Calculated properties

| Crystal | Space group | Case | Method | Remark | Result |
|---|---|---|---|---|---|
| low-density a-InGaZnO$_4$ (ρ = 5.24 g/cm³) | - | O atom (neighbours Ga at 1.79 Å (which has 4 O), Ga at 1.87 Å (5 O), Zn at 1.91 Å (4 O)), undefected host, quenched structure no. 3, broadening width 1 eV, energies corrected to reproduce the experimental peak in ZnO | r²SCAN with half a core hole | not checked against measurements; a learned potential made the glass | cross section at the 1st of 2 maxima in the O K-edge NEXAFS spectrum 0.98 Mb; cross section at the 2nd of 2 maxima in the O K-edge NEXAFS 1.37 Mb |
| HfO$_2$ | P2$_1$/c, No. 14 | baddeleyite structure, a < b < c, β = 100°, (110)[001] shear, all other stress components relaxed | RPBE | - | shear stress (true) at 1.4% applied shear strain 1.05 GPa; shear stress (true) at 3.5% applied shear strain 2.59 GPa; shear stress (true) at 7% applied shear strain 4.92 GPa; shear stress (true) at 8.8% applied shear strain 5.82 GPa; shear stress (true) at 10.5% applied shear strain 6.27 GPa; shear stress (true) at 11.4% applied shear strain 6.17 GPa |
| near-interface V_O in a SiO$_2$/Si$_3$N$_4$ stack | - | site in the amorphous Si$_3$N$_4$ film, 0.4 Å off interface 2, CN = 2 (Si) | HSE06 | one site in one model; the glass itself may hold the carrier; this method missed its lab check; includes rebonding | configuration coordinate displacement ΔQ for the +2/0 transition 10.8 amu^½ Å |
| amorphous Al2O3 with 7.2 OH per nm² | - | surface Al atom (bonded to 3 O, and to 2 F of the adsorbate; 0.9 Å below the adsorbate-free surface's top heavy atom) beside reacted XeF2 (split into Xe (with no bond to the surface) and 2 × F (on Al)), coverage 0.90 per nm² | PBEsol ΔSCF on r²SCAN+rVV10 geometries | its lab check passed, but had no case like this; one small patch, and a learned potential made the glass; the surface is metastable, as it has a lower form; other products may be lower | Al 2p3/2 relative binding energy (substrate line set to zero) 1.02 eV |
| clean Si(001)-2×1, strained by −1.5% in its plane | - | reaction Ge (adatom) + Si (top layer) → Ge (top layer) + Si (adatom) (an adatom's exchange into the top layer), 2.29 nm² cell | transition-state theory on r²SCAN+rVV10 | not checked against measurements; a bare dimer is flat rather than buckled in some state; a spin crossing wasn't calculated; its electronic state is in doubt | lg(k/s⁻¹) at 400 °C 3.4; lg(k/s⁻¹) at 600 °C 5.7; lg(k/s⁻¹) at 800 °C 7.1; lg(k/s⁻¹) at 1000 °C 8.0 |
| gas-phase dissociation NEtMe2 → NEtMe + CH3 | - | parent molecule: ethyldimethylamine | r²SCAN-D4//ωB97X-D3(BJ) | not checked against measurements | BDE(0 K) 2.84 eV |
| Si(110) surface with each topmost Si atom capped by one hydrogen atom | - | reaction Si-H* + aniline → Si-NHPh* + H2, 1.25 nm² periodic slab model | r²SCAN+rVV10 | - | H-H separation at the saddle point (bond formed in the reaction) 1.01 angstrom; d$_{TS}$(N–Si) of the bond formed in the reaction 1.96 angstrom; d$_{TS}$(Si–H) of the bond cleaved in the reaction 1.84 angstrom; d$_{TS}$(N–H) of the bond cleaved in the reaction 1.32 angstrom; lower limit of the transition-state imaginary frequency 1420 cm⁻¹ |
| adsorbate-free Cu (111) facet | - | N atom (bonded to 2 H, and to 2 Cu of the surface) of intact adsorbed NH2, θ = 1.14 nm⁻² | RPBE ΔSCF on r²SCAN+rVV10 geometries | not checked against measurements | N 1s binding energy shift relative to N bonded to 3 H in gas-phase NH$_3$, with the work function of the adsorbate-free surface added -3.33 eV |